At the LDA level, Zr2Hf2CoIrSi4 in C222 (on the lattice of Zr2Ta2CoIrSi4) shows a magnetic moment of 0.04 μB per atom.

According to r2SCAN+rVV10, Ca2NiN2 in I4/mmm has a magnetic moment of 0.00 μB per atom.

According to PBEsol+SOC, VSb4 in C2/c has a magnetic moment of 0.14 μB per atom.

According to r2SCAN+D3(BJ), Na2InRhCl6 in R3 (on the lattice of Na2LiRhCl6) has a magnetic moment of 0.20 μB per atom.

At the LDA level, YMn2GeSi in I4mm shows a magnetic moment of 0.69 μB per atom.

At the r²SCAN level, Ru2Co2Ni in P2/m (-2% biaxial strain in the (001) plane) shows a magnetic moment of 0.93 μB per atom.

According to r2SCAN+D3(BJ), VSnS2Se2 in P-3m1 has a magnetic moment of 0.17 μB per atom.

According to HSE06, Mn3AuN in Pm-3m (remark: not the ground state) has a magnetic moment of 2.29 μB per atom.

At the GGA-PBEsol level, L12 MnPt3 in Pm-3m shows a magnetic moment of 1.05 μB per atom. In experiments on MnPt3 (Pm-3m), the saturation moment per atom is 1.01 μB (Cu3Au type, 0 K, ordered state).

At the HSE06 level, Pd3CoAg2 in P4/mmm shows a magnetic moment of 0.48 μB per atom.

According to SCAN, 2H-VTe2 has a magnetic moment of 0.34 μB per atom.

At the LDA+U level, KFeO3 in R3 shows a magnetic moment of 0.00 μB per atom.

At the vdW-DF-cx level, Sr2YFeO6 in Fm-3m (remark: not the ground state) shows a magnetic moment of 0.30 μB per atom.

At the GGA-PBEsol level, 1T-VSe2 in P-3m1 shows a magnetic moment of 0.20 μB per atom.

According to LDA, Cs2MnI5Br in I4mm has a magnetic moment of 0.35 μB per atom.

At the HISS level, V2SSeTe2 in P3m1 shows a magnetic moment of 0.48 μB per atom.